formula; space group; method; remark; result
Sr2Mg2Sb3; C2/m; r2SCAN+rVV10; -; "elastic constant (C44) 31.3 GPa; elastic constant (C55) 28.6 GPa; elastic constant (C66) 19.8 GPa; elastic constant (C15) -6.8 GPa; elastic constant (C25) 2.8 GPa; elastic constant (C35) -4.4 GPa"
Na2ScCl5; Cmcm; r2SCAN+rVV10; -; "mean Bader basin volume (Na) 9.5 Å³; mean Bader basin volume (Sc) 9.8 Å³; mean Bader basin volume (Cl) 34.4 Å³"
cubic SrUF6; #225; r2SCAN+U; -; "mean Bader charge (Sr) 1.76 e; mean Bader charge (U) 2.88 e; mean Bader charge (F) -0.77 e"
Pd4Au3Ga2; C2/m; DFT-r2SCAN; -; "permittivity at 633 nm (ε1) -8.2; permittivity at 633 nm (ε2) 13"
orthorhombic Hf5Ti; #44; DFT-r2SCAN; -; "nearest neighbours (Hf–Ti) 2.79 Å; nearest neighbours (Hf–Hf) 2.87 Å"
trigonal Cs3As2Br9; #164; r2SCAN+rVV10; -; "electron mass (in the ab plane) 0.36 m_e; electron mass (along c) 0.44 m_e"
hexagonal HfCoSn; #189; DFT-r2SCAN; -; "nearest neighbours (Co–Sn) 2.59 Å; nearest neighbours (Hf–Co) 2.80 Å"
BiGaSbO6; P-31c; DFT-r2SCAN; -; "permittivity at 633 nm (ε1) 4.1; permittivity at 633 nm (ε2) 2.5"
trigonal Ni3Ga2Al; #164; DFT-r2SCAN; -; "mean Bader basin volume (Ni) 13.7 Å³; mean Bader basin volume (Ga) 12.1 Å³; mean Bader basin volume (Al) 5.9 Å³"
monoclinic Rb2Pu2ZrTe6; #12; r2SCAN+rVV10; -; net moment 0.00 μB per atom
monoclinic BaMnV2O8; #12; r2SCAN+U; -; mean electron mass 3.60 electron masses
tetragonal Hf4Mn; #87; DFT-r2SCAN; metallic, and in good metals electrons carry most of the heat; "bulk over shear modulus 2.59; longitudinal sound speed 3.74 km/s; transverse sound speed 1.89 km/s; mean sound speed 2.12 km/s; Debye temperature 234 K; minimum lattice thermal conductivity 0.57 W/(m K)"